DFT results

| compound | case | method | remark | result |
|---|---|---|---|---|
| amorphous Al2O3 on SnO(001) | mean line of the regular Sn atoms inside the SnO in a stack | PBEsol ΔSCF on HSE06+D3(BJ) geometries | one small model of the interface | core-level Sn 3d5/2 binding energy (from the valence band maximum of SnO, calibrated to one measured line) 486.43 eV |
| gaseous bis(acetylacetonato)tin (Sn(acac)2) | Sn atom (bonded to 4 O), isolated molecule | r2SCAN ΔSCF on r2SCAN+rVV10 geometries | its calibration, in a metal, may not carry over | core-level Sn 3d5/2 binding energy (from the vacuum level, calibrated to one measured line) 491.93 eV |
| α-cristobalite SiO$_{2}$(101) slab with single (Q3) silanols at a coverage of 4.9 nm⁻² | Sn atom (in C6H17N3Sn; bonded to 3 N, and to O of the surface) of the adsorbed product of the step O-Sn(NMe2)3* + H → O-Sn(NMe2)2(NMeCH2)* + H2 (earlier: Sn(NMe2)4 binds at O-H and loses NMe2 as HNMe2), coverage 0.61 per nm² | r2SCAN ΔSCF on r2SCAN+rVV10 geometries | its lab check passed, but had no case like this; its calibration, in a metal, may not carry over; the product may have lower forms; less sure, as electrons probably drifted into a level that the hole pulls down | core-level Sn 3d5/2 binding energy (from the vacuum level of the adsorbate-free surface, calibrated to one measured line) 492.66 eV |
| a-HfO$_{2}$ functionalized with OH at 6.7 groups/nm² | Sn atom (bonded to 4 N, and to O of the surface) of intact adsorbed Sn(NMe2)4, coverage 0.84 per nm² | HSE06 ΔSCF on r2SCAN+rVV10 geometries | its lab check passed, but had no case like this; one small patch, and a learned potential made the glass; its calibration, in a metal, may not carry over; at best metastable, as a reacted form is lower; a bond of the surface opens | core-level Sn 3d5/2 binding energy (from the vacuum level of the adsorbate-free surface, calibrated to one measured line) 491.23 eV |
| bare NiSi (010) substrate (Pnma axes, b < a, c) | Sn atom (in Cl2Sn; bonded to 2 Cl, and to Si of the surface) of reacted SnCl4 (split into Cl2Sn (on Ni and Si) and 2 × Cl (on Si)), coverage 0.89 per nm² | RPBE ΔSCF on r2SCAN+rVV10 geometries | its lab check passed, but had no case like this; the thin slab distorts; the surface is metastable, as it has a lower form; its calibration, in a metal, may not carry over; other products may be lower | core-level Sn 3d5/2 binding energy (from the Fermi level, calibrated to one measured line) 485.62 eV |
| non-crystalline Al$_{2}$O$_{3}$ layer over a non-crystalline InGaZnO$_{4}$ underlayer | added Sn atom (bonded to 5 O at 1.97 to 2.11 Å; 1.0 Å into the amorphous InGaZnO4 from the interface) at Sn on Ga's site with added H (charge +2; 0.5 Å into the amorphous InGaZnO4 from the interface) in a stack | HSE06 ΔSCF | atoms' shifts narrowly missed their lab check; one small model of the interface; includes a wider rearrangement of the stack; atoms move off their sites | core-level Sn 3d5/2 binding energy (from the valence band maximum of amorphous InGaZnO4, calibrated to one measured line) 484.81 eV |
| gaseous tetrakis(tert-butoxo)tin (Sn(OtBu)4) | Sn atom (bonded to 4 O), isolated molecule | r2SCAN ΔSCF on r2SCAN+rVV10 geometries | its calibration, in a metal, may not carry over | core-level Sn 3d5/2 binding energy (from the vacuum level, calibrated to one measured line) 492.20 eV |
| TiN(111), with a full layer of O in the places of the next N, and H on one O in three | Sn atom (in C6H20N3Sn, which has no bond to the surface; bonded to 3 N) of reacted Sn(NMe2)4 (split into C6H20N3Sn (with H2 from the slab, with no bond to the surface) and C2H7N (with H from the slab, with no bond to the surface)), coverage 1.08 per nm² | PBEsol ΔSCF on r2SCAN+rVV10 geometries | its lab check passed, but had no case like this; an idealized termination; its calibration, in a metal, may not carry over; other products may be lower; the hole is probably overscreened in this small cell; a charge-transfer final state, so the main line may lie higher | core-level Sn 3d5/2 binding energy (from the Fermi level, calibrated to one measured line) 486.35 eV |
| Ir(111) surface with a 1/4 ML (2×2) oxygen overlayer in fcc hollow sites | Sn atom (bonded to 4 N, and to O and Ir of the surface) of intact adsorbed Sn(NMe2)4, coverage 0.98 per nm² | RPBE ΔSCF on r2SCAN+rVV10 geometries | its lab check passed, but had no case like this; partly dissociated, with a bond stretched by over 18%; its calibration, in a metal, may not carry over | core-level Sn 3d5/2 binding energy (from the Fermi level, calibrated to one measured line) 485.29 eV |
| pristine Mo(110) | Sn atom (in C4H12N2Sn; bonded to 2 N, and to 4 Mo of the surface) of reacted Sn(NMe2)4 (split into C4H12N2Sn (on Mo) and 2 × C2H6N (on Mo)), coverage 0.89 per nm² | RPBE ΔSCF on r2SCAN+rVV10 geometries | its lab check passed, but had no case like this; its calibration, in a metal, may not carry over; other products may be lower | core-level Sn 3d5/2 binding energy (from the Fermi level, calibrated to one measured line) 485.14 eV |
| fluorinated (110) surface of rutile SnO$_{2}$ with 4.7 terminal and 4.7 bridging F atoms per nm² | - | r2SCAN ΔSCF on r2SCAN+rVV10 geometries | its lab check passed, but had no case like this; its calibration, in a metal, may not carry over | core-level Sn 3d5/2 binding energy (interior line, about 7 Å deep, from the vacuum level, calibrated to one measured line) 494.68 eV |
| CoSi$_{2}$(111) (bare, Si-Co-Si termination) | Sn atom (in C6H18N3Sn; bonded to 3 N, and to Co and 2 Si of the surface) of reacted Sn(NMe2)4 (split into C6H18N3Sn (on Co and Si) and C2H6N (on Si)), coverage 0.91 per nm² | RPBE ΔSCF on r2SCAN+rVV10 geometries | its lab check passed, but had no case like this; its calibration, in a metal, may not carry over; other products may be lower | core-level Sn 3d5/2 binding energy (from the Fermi level, calibrated to one measured line) 485.97 eV |
| bare C54-TiSi2(001) | Sn atom (in C2H6NSn; bonded to N, and to Si of the surface) of reacted Sn(NMe2)4 (split into C2H6NSn (on Si and Ti), 2 × C2H6N (on Ti) and C2H6N (on Si)), coverage 0.64 per nm² | r2SCAN ΔSCF on r2SCAN+rVV10 geometries | its lab check passed, but had no case like this; the thin slab distorts; the surface is metastable, as it has a lower form; its calibration, in a metal, may not carry over; other products may be lower | core-level Sn 3d5/2 binding energy (from the Fermi level, calibrated to one measured line) 485.50 eV |
| Ru(0001), with a quarter layer of O in hcp hollows (2×2) | Sn atom (bonded to O of the surface) of reacted SnCl4 (split into Cl3Sn (on O and Ru) and Cl (on Ru)), coverage 0.99 per nm² | RPBE ΔSCF on r2SCAN+rVV10 geometries | its lab check passed, but had no case like this; its calibration, in a metal, may not carry over; other products may be lower | core-level Sn 3d5/2 binding energy (from the Fermi level, calibrated to one measured line) 486.49 eV |
| gaseous tris(dimethylamido)(isopropyl)tin (Sn(iPr)(NMe2)3) | Sn atom (bonded to 3 N and C), isolated molecule | RPBE ΔSCF on r2SCAN+rVV10 geometries | its calibration, in a metal, may not carry over | core-level Sn 3d5/2 binding energy (from the vacuum level, calibrated to one measured line) 491.11 eV |